First-principles data

DFT (r2SCAN) predicts that Na4YSc3Se8 (space group R-3m) has a n(Y 4d) per atom summed over filled states of 1.8, a n(Sc 3d) per atom summed over filled states of 1.6, a n(Se 4p) per atom summed over filled states of 4.9 and a centroid of the occupied Se 4p PDOS (E_VBM = 0) of -1.96 eV.
r2SCAN+rVV10 predicts that Tl3Ac2PuSe6 (space group C2/m) has a n(Tl 6s) per atom summed over filled states of 1.9, a centroid of the occupied Tl 6s PDOS (E_VBM = 0) of -4.56 eV, a n(Tl 6p) per atom summed over filled states of 0.9, a n(Ac 6d) per atom summed over filled states of 1.8, a n(Ac 5f) per atom summed over filled states of 0.4 and a centroid of the occupied Ac 5f PDOS (E_VBM = 0) of -2.35 eV.
r2SCAN+rVV10 gives KBaHI₂ (space group P4/nmm, #129) a n(I 5p) per atom summed over filled states of 5.7 and a centroid of the occupied I 5p PDOS (E_VBM = 0) of -1.60 eV.
DFT (r2SCAN) predicts that Ni₃Cu₃Zn₂B (space group P6̄2m, #189) has a n(Ni 3d) per atom summed over filled states of 8.9, a mean energy of the filled nickel 3d states measured from the Fermi level of -1.98 eV, a n(Cu 3d) per atom summed over filled states of 9.8, a mean energy of the filled copper 3d states measured from the Fermi level of -3.20 eV, a n(Zn 3d) per atom summed over filled states of 10 and a mean energy of the filled zinc 3d states measured from the Fermi level of -7.62 eV.